Calculated properties

[DFT (r2SCAN)] Ba3InS4Br in P-43m: volume per atom = 35 Å3/atom